triclinic HZO (space group P-1), interstitial Ti (Ti_i), ordered phase of the alloy
functional: G0W0 from r²SCAN + r²SCAN relaxation energies
remark: a lower state may be missing; less sure for a partly filled d or f shell; the host's gap may be too narrow; not converged with the cell's size; not checked against measurements
transition level above valence band (+3/+2): 3.19 eV
transition level above valence band (+2/+1): 4.13 eV

Cl on S's site in free-standing monolayer MoSSe (Janus 2H)
functional: HSE06
remark: such values missed their lab check
transition level above valence band (+1/0): 1.36 eV
transition level below conduction band (+1/0): 0.75 eV
transition level relative to the vacuum level (+1/0): -4.71 eV
transition level above valence band (0/-1): 2.15 eV
transition level below conduction band (0/-1): -0.05 eV
transition level relative to the vacuum level (0/-1): -3.92 eV

rutile magnesium fluoride (space group P42/mnm), As at the F position (As_F)
functional: G0W0 from r²SCAN + r²SCAN relaxation energies
remark: an unsure finite-size correction; the host's gap may be too narrow; not converged with the cell's size; not checked against measurements
transition level above valence band (+3/+2): 5.01 eV
transition level above valence band (+2/+1): 6.53 eV

diamond cubic Si (space group Fd-3m), interstitial Si, in its lowest form at each charge
functional: HSE06
transition level above valence band (0/-1): 1.07 eV
pressure coefficient of the transition level's height above the valence band (0/-1): -10 meV/GPa
pressure coefficient of the transition level's depth below the conduction band (0/-1): -8 meV/GPa

zircon-type ZrSiO4, Y at the Zr position (Y_Zr)
functional: DD-RSH-CAM
remark: a lower state may be missing; a charge may not be stable; this method missed its lab check
transition level above valence band (0/-1): 1.43 eV
transition level below conduction band (0/-1): 6.55 eV

Y3Al5O12 garnet, Mg at the Al position (Mg_Al), lattice site of multiplicity 16 and Wyckoff letter a, bonded to 6 O, bond lengths averaging 1.92 Å
functional: r²SCAN with HSE06 band edges + a polaron self-interaction correction
remark: a charge may not be stable; the host's gap may be too narrow; the carriers probably lie mostly on the host's atoms; this method missed its lab check
transition level above valence band (0/-1): 1.16 eV
transition level below conduction band (0/-1): 5.09 eV

freestanding buckled arsenene monolayer with one adsorbed Cl atom
functional: dielectric-dependent range-separated hybrid r²SCAN
remark: such values missed their lab check
transition level above valence band (+1/0): 1.05 eV
transition level below conduction band (+1/0): 2.03 eV
transition level relative to the vacuum level (+1/0): -5.24 eV
transition level above valence band (0/-1): 1.63 eV
transition level below conduction band (0/-1): 1.46 eV
transition level relative to the vacuum level (0/-1): -4.67 eV

interstitial Bi atom in amorphous hydrogenated silicon carbonitride, a-SiCN:H, containing 39 at.% H, averaged over cells with only the lowest-energy site of each counted
functional: DD-PBE0 on r²SCAN geometries
remark: not checked against measurements; the glass is a bond-switching model
transition level above valence band (+3/+2): 0.67 eV
transition level above valence band (+2/+1): 1.24 eV
transition level above valence band (+1/0): 2.13 eV
transition level above valence band (0/-1): 3.47 eV